Computed values

Crystal; System; Functional; Remark; Fermi level position above the InP VBM where the stable charge state changes between +2 and +1 [eV]; Fermi level position above the InP VBM where the stable charge state changes between +2 and 0 [eV]
an O vacancy near the interface of Al2O3 on In-terminated InP(001); 5.8 Å into the amorphous Al2O3 from interface 1, the upper cation-terminated (001) face of InP against Al2O3, at a site bonded to 3 Al; TASK; "one site in one model; one charge is only metastable; a nearby site is lower; a lower state of another sort isn't counted; not converged with the cell's size; a lower structure may be missing; the same calculation in HSE06 missed its lab check"; 2.72; 2.20